Computed values

compound, symmetry, system, functional, remark, surface energy γ [J/m^2]
ScZrGe, P4/nmm, "(001) surface, 7.5 Å film", r2SCAN+rVV10, doubtful: it includes the strain energy of another functional's geometry, 1.16
MnAl, P4/mmm, "(101) surface, 8.5 Å film", PET-OMat-S (machine-learned potential), -, 1.66
La-Ni-Ga compound La2NiGa6, #225, "(111)-oriented surface, d_slab = 15.3 Å", r2SCAN+rVV10, -, 1.36
V3C (vanadium carbide), #63, "(010)-oriented surface, d_slab = 12.6 Å", HISS, doubtful: it includes the strain energy of another functional's geometry, 3.19
Heusler TbPd2Sn(110) surface, -, d_slab = 4.7 Å, HSE06, doubtful: it includes the strain energy of another functional's geometry, 0.91
BaAuAgGe2 (barium gold silver germanide), #119, "(100)-oriented surface, d_slab = 4.6 Å", r²SCAN, -, 0.75
Ba6NO3F2(010) surface, #12, d_slab = 11.7 Å, r²SCAN, -, 0.41
Mg3Pt7, C2/m, "(100) surface, 6.9 Å film", HSE06, doubtful: it includes the strain energy of another functional's geometry, 1.52
HfZr2Ti2N5 (hafnium zirconium titanium nitride), #107, "(110)-oriented surface, d_slab = 6.6 Å", N12, doubtful: it includes the strain energy of another functional's geometry, 1.36
Rb2LiIrH6 (rubidium lithium iridium hydride), #164, "(11-20)-oriented surface, d_slab = 11.8 Å", PET-OMat-S+D3(BJ) (machine-learned potential), -, 0.45
ZrNb2WN4 (zirconium niobium tungsten nitride), #156, "(11-20)-oriented surface, d_slab = 5.9 Å", HSE06, doubtful: it includes the strain energy of another functional's geometry, 2.35
double perovskite Sr2YTaO6(010) surface, -, d_slab = 5.9 Å, PBEsol, -, 1.11